Simulation summary

| Crystal | Space group | Case | Theory | ΔE$_c$ vs rutile TiO$_2$ (HSE06, most stable face) [eV] | Hole barrier Φ$_h$ from rutile TiO$_2$ at the HSE06 level [eV] | HSE06 minimum band offset relative to rutile TiO$_2$ [eV] |
|---|---|---|---|---|---|---|
| Zn2TeI3 | P21/c | (10-2) surface, against: TiO2 | band alignment (HSE06, as a correction to r2SCAN+rVV10) | 0.89 | -1.46 | -1.46 |